DFT results

## C10H12N2O8Se2 (space group P-1)
HSE06+D3 results
calculated energy gap: 5.26 eV

## AlZnRh4Sc2 (space group #123)
hybrid DFT (HSE06) results
calculated energy gap: 0.00 eV

## SbNi8CuSn2 (space group #156)
hybrid DFT (HSE06) results
calculated energy gap: 0.00 eV

## Sn3VSe8 (space group #10)
hybrid DFT (HSE06) results
calculated energy gap: 0.00 eV

## Cu2Ba2PAs (space group #187), (10-10) biaxial strain, ε = +3%
hybrid DFT (HSE06) results
calculated energy gap: 0.00 eV

## C2H7NS (space group Cc), at 3 GPa
r2SCAN+D3(BJ) results
calculated energy gap: 4.29 eV

## Ni2TiSi6 (space group #164)
OFR2 results
calculated energy gap: 0.00 eV

## Al7PSb6 (space group #119), ε = +1.5% along [100], all other strain components zero
r2SCANh results
calculated energy gap: 1.54 eV

## B6As5Sb (space group #8), (001) biaxial strain, ε = +2%
GFN1-xTB (tight binding) results
calculated energy gap: 0.85 eV

## brownmillerite In2Sr2O5
hybrid DFT (HSE06) results
calculated energy gap: 2.30 eV

## USn3 (space group P4/mmm), +1.5% biaxial strain in the (110) plane
DFT (r2SCAN) results
calculated energy gap: 0.00 eV
experimental value: unstrained USn3 (Pm-3m): band gap = 0 eV (a metal, no gap)

## MoNb2TaC4 (space group #8), [100], [010] shear strain component = +1.8%
hybrid DFT (HSE06) results
calculated energy gap: 0.00 eV

## Ru2CuAg3 (space group #38)
PBEsol+DMFT results
calculated energy gap: 0.00 eV

## NiYb2BaO5 (space group #71), under uniaxial strain of +0.75% in the [001] direction
hybrid DFT (HSE06) results
remark: 4f levels left out
calculated energy gap: 3.36 eV

## ScCa2AsO6 (space group #225)
hybrid DFT (HSE06) results
calculated energy gap: 5.68 eV

## NiRh2Cs2S4 (space group #67), (001) plane strained biaxially by -2.4%, remaining dimensions unchanged
DFT-PBEsol results
calculated energy gap: 0.24 eV

## YbRbSe2 (space group #166), (0001) biaxial strain, ε = -1%
mBJ results
remark: 4f levels left out
calculated energy gap: 3.02 eV

## AlNi2Mg2 (space group #71), [001], [100] shear strain component = +6.75%
BEEF-vdW results
calculated energy gap: 0.00 eV

## TaSn2Pt2Se10 (space group P-3m1), +1.6% uniaxial strain along [1-100], other dimensions held
SCAN+rVV10 results
calculated energy gap: 0.00 eV

## Al2Rh3Fe (space group #123), (001) biaxial strain, ε = -1.6%
rSCAN results
calculated energy gap: 0.00 eV

## CuHg2AlTe4 (space group Pmn21), -3% uniaxial strain along [100]
evGW@r2SCAN results
calculated energy gap: 0.52 eV

## ZnCd3Te4 (space group #215)
evGW@r2SCAN results
calculated energy gap: 2.01 eV

## Cu4LiNi7 (space group #25)
DFT (r2SCAN) results
calculated energy gap: 0.00 eV

## C4Br2F6Te (space group #15)
rVV10 results
calculated energy gap: 2.25 eV